First-principles data

r²SCAN+U run on rhombohedral CaMn₄O₅ (space group R3̄m) finished: modulus of elasticity in shear = 67 GPa, elastic modulus (E) = 176 GPa
r2SCAN meta-GGA run on tetragonal Au₂InAlTe₄ (space group I4̄) finished: modulus of elasticity in shear = 18 GPa, elastic modulus (E) = 49 GPa
r2SCAN meta-GGA run on monoclinic Pb₂BiSn₂PTe₄ (space group Cm) finished: modulus of elasticity in shear = 17 GPa, elastic modulus (E) = 43 GPa
r2SCAN meta-GGA run on tetragonal Sr₄Ta₃VO₁₂ (space group I4₁/a) finished: modulus of elasticity in shear = 88 GPa, elastic modulus (E) = 224 GPa
r2SCAN meta-GGA run on rhombohedral Hf₆NbN₇ (space group R3̄) finished: modulus of elasticity in shear = 156 GPa, elastic modulus (E) = 396 GPa
r2SCAN meta-GGA run on hexagonal MoTc₂C₂ (space group P6₃/mmc) finished: modulus of elasticity in shear = 226 GPa, elastic modulus (E) = 561 GPa
DFT-LDA run on tetragonal AgGaI₄ (space group I4̄) finished: modulus of elasticity in shear = 7 GPa, elastic modulus (E) = 19 GPa
r2SCAN meta-GGA run on cubic ErNbRuOs (space group F4̄3m) finished: modulus of elasticity in shear = 86 GPa, elastic modulus (E) = 226 GPa
r²SCAN+rVV10 run on rhombohedral Al₃Sb₄ (space group R3m) finished: modulus of elasticity in shear = 31 GPa, elastic modulus (E) = 78 GPa
r²SCAN+rVV10 run on tetragonal Ag₂MgGeTe₄ (space group I4̄2m) finished: modulus of elasticity in shear = 13 GPa, elastic modulus (E) = 36 GPa
r²SCAN+rVV10 run on TlAgI2 (space group I4/mcm) finished: modulus of elasticity in shear = 10 GPa, elastic modulus (E) = 26 GPa
r²SCAN+rVV10 run on Cd3Sn (space group Pm-3m) finished: modulus of elasticity in shear = 5 GPa, elastic modulus (E) = 15 GPa